aqueous-phase [In(NH2OH)(OH)(H2O)4]2+, octahedral, singlet, ligand bound by 1 O on N, protonated at amine N; ligand, in any protonation state: hydroxylamine by ωB97M-V/SMD//B3LYP-D4 with 12 explicit outer waters → combined IAO charge of all outer-sphere H2O molecules 0.65 e
adsorbed RuO(OH) on Ru(10-11) by r²SCAN+rVV10//rev-vdW-DF2 (remark: the same calculation in rev-vdW-DF2 missed its lab check) → formation energy referenced to solid Ru and gas-phase H2O and H2 -0.68 eV
gaseous RhCp(NMe3), name: (cyclopentadienyl)(trimethylamine)rhodium by ωB97M-V//ωB97X-D3(BJ) (remark: a ground state's spin is unsure; the ion is at best metastable) → Rh 4d character of the excess-electron orbital in the relaxed anion 51 %, Rh 5s character of the excess-electron orbital in the relaxed anion 33 %, C 2p character of the excess-electron orbital in the relaxed anion 9 %, RMS orbital radius of the additional electron in the relaxed negative ion 2.0 Å
4H-silicon carbide, nitrogen-nitrogen pair (N_C–N_i), 4H polytype, charge 0, Cs symmetry, local vibrational mode: the highest of 5, shared by the defect's N and N by RPBE at r²SCAN's lattice → vibrational frequency in the harmonic approximation 1208 cm^-1
aqueous-phase ligand substitution step [Cu(NH2OH)(H2O)5]²⁺ + NH2OH ⇄ [Cu(NH2OH)2(H2O)4]²⁺ + H2O, ligand, in any protonation state: hydroxylamine by ωB97M-V/C-PCM//B3LYP-D4 with no outer waters (remark: the same calculation in ωB97M-V/SMD missed its lab check) → log K for binding at 25 °C 4.6
an extra F atom in amorphous Ti35Si22N43, in one cell, at the highest saddle of the easiest endless path, with nearby atoms Ti 1.99, Ti 2.00, Si 2.40 Å away by r²SCAN (remark: a learned potential made the glass; no mode is imaginary here, as the unstable one also moves the host) → ν_min of the three F modes (host fixed) 16 cm^-1, median of the three fluorine vibration frequencies in the frozen-host approximation 211 cm^-1, highest of the three F vibrational frequencies with host atoms fixed 436 cm^-1
tantalum (space group Im-3m), sulfur displaced off-center from the tantalum lattice site by r²SCAN (remark: not checked against measurements) → formation energy above that of the most favorable S site 0.65 eV
bare noncrystalline HfO2, reaction Hf(NEtMe)4 → Hf(NEtMe)3* + NEtMe* (Hf(NEtMe)4 = tetrakis(ethylmethylamido)hafnium), in-plane cell area 1.19 nm² by rev-vdW-DF2//r²SCAN+rVV10 (remark: r2SCAN+rVV10 missed its lab check on barriers; crowded by its periodic images; one patch of a glass that a learned potential made) → ETS − E(separated reactants) -2.73 eV